Computed values

InGaZnO4 (amorphous, low density, 5.24 g/cm³), O atom (bonded to 2 In and 1 Ga at 1.86 to 2.16 Å), quenched structure 7, no defects
functional: LAK on r2SCAN geometries
remark: such values missed their lab check; a learned potential made the glass
quadrupole coupling C_Q of ¹⁷O: 5.32 MHz